Compound & Symmetry & System & Theory & CIE b* & CIELAB chroma & Fraction of incident solar radiation absorbed by a flat surface [%] & Visible light transmission (VLT) at 10 nm film thickness [%] & Spectral bandwidth of optical hyperbolicity [eV] & Reflectance difference between polarizations at 633 nm [points] \\
\hline
Ac4GeTe3 & Cmmm & wavelength: 633, thickness: 10 & r²SCAN+rVV10 & -4 & 6 & 65 & 64 & 0.00 & 6 \\
InTaSe$_{2}$ & P$\bar{6}$m2 & wavelength: 633, thickness: 10 & r²SCAN+rVV10 & 7 & 8 & 53 & 49 & 0.19 & 15 \\